Within r2SCAN on HSE06 geometries, a silicon–magnesium defect pair (Si_N–Mg_Si) in β-Si3N4 (charge -2, spin 1/2, on the N site with 3 Si at a mean 1.74 Å, about Cs symmetry, nucleus: N with 3 Si at 1.69 to 1.78 Å, 2.83 Å from the atom with the most spin, mean of 2 alike) (remark: in a test radical the isotropic part was over 25% off the all-electron value) is found to have a ¹⁴N isotropic hyperfine coupling constant of 25.6 MHz and a ¹⁴N anisotropic hyperfine constant b (A∥ = a + 2b) of 3.01 MHz.
Within rev-vdW-DF2//r2SCAN+rVV10, the reaction Mn* + 2 Cl* + 2 CH3SH(g) → Mn vacancy + Mn(SCH3)2(g) + 2 HCl(g) at a top Mn atom (originally bonded to 5 Cl) on MnCl2(10-14) surface (1.58 nm² cell) (remark: r2SCAN+rVV10 missed its lab check on which materials etch) is found to have an overall reaction energy, normalized per atom removed of 3.64 eV.
A C atom (in CHF2; bonded to H and 2 F, and to O of the surface) of reacted CF2 (turned into CHF2 (with H from the slab, on O)) on TiN(111) covered by 2/3 ML O + 1/3 ML OH, both on the N sites that continue the bulk lattice (coverage 1.08 per nm²) was studied in r2SCAN+rVV10 (remark: an idealized termination; other products may be lower), where its bonded C–H distance equals 1.09 Å, its distance from C to its nearest bonded F neighbour equals 1.36 Å, its maximum C–F bond length equals 1.37 Å, its length of the C-O bond to the substrate equals 1.36 Å and its vertical distance above the highest heavy atom of the adsorbate-free surface equals 1.4 Å.
The band of the antisymmetric Si-Cl stretch of Cl bonded to Si (2 modes per cell) at the reacting site after the step O-SiMe3* + SiCl4 → O-SiCl3* + SiMe3Cl (earlier: SiMe3(NMe2) binds at O-H and loses NMe2 as HNMe2) on α-cristobalite SiO2(101) with a single-silanol density of 4.9 nm⁻² (1.6 nm² cell) was studied in PBEsol (remark: not checked against measurements; the product may have lower forms), where its IR band intensity per simulation cell (electric field along the surface normal) equals 0.6 km/mol.
Within PBE0-D3(BJ) on r2SCAN+rVV10 geometries, the reaction Hf-O + HBr → Hf-Br + H-O of one molecule with one Hf-O bond in amorphous HfSiO4 (at one 1.99 Å bond picked for a low transition state, with the attacked Hf bonded to 5 O, and the leaving O to 1 Si and 1 Hf at an angle of 109° to the bond) (remark: barely checked against measurements; a learned potential made the glass; probably about 0.2 eV too low, to judge by coupled cluster on molecules; the search is unsure in glasses with a metal; the attacked bond doesn't fully break) is found to have a TS energy (relative to the isolated molecule and bare glass) of -0.22 eV and an activation energy relative to the molecule's lowest-energy state next to the bond of 0.32 eV.
A surface Si atom (bonded to O and 2 Si, and to O of the adsorbate; 1.5 Å below the adsorbate-free surface's top heavy atom) beside reacted SO2 (inserted into a surface Si-Si bond) on Si(100)-(2×1), with one OH and one H on each dimer, and every OH on the same side of the row (coverage 0.85 per nm²) was studied in r2SCAN+rVV10 (remark: the surface is metastable, as it has a lower form; other products may be lower), where its bonded Si–O distance equals 1.65 Å, its lower end of the Si–Si bond-length range equals 2.34 Å, its maximum Si–Si bond length equals 2.35 Å and its Si(surface)-O(adsorbate) bond distance equals 1.69 Å.
C on Al's site next to C on Al's site in alpha-Al2O3 [R-3c] (charge +3, spin 1/2, about C1 symmetry, nucleus: Al with 6 O at 1.83 to 2.00 Å, 1.89 Å from the atom with the most spin) was studied in PBEsol on HSE06 geometries (remark: the isotropic part lacks core polarization), where its isotropic ²⁷Al HFCC equals -17.4 MHz and its axial part b of the aluminum-27 hyperfine interaction (A∥ = A_iso + 2b) equals 0.53 MHz.
Within PBEsol, the band of the bend of OH bonded to two Zn (the higher in wavenumber of 2 such; one mode per cell) at the reacting site after the step O-H* + O-WF5* → (O)2WF4* + HF (earlier: WF6 binds at O-H and loses F as HF) on amorphous InGaZnO4 with 6.9 OH per nm² (1.2 nm² cell) (remark: not checked against measurements; one small patch, and a learned potential made the glass; the product may have lower forms; rough, from few k-points) is found to have an IR intensity per cell summed over both in-plane directions of 170 km/mol.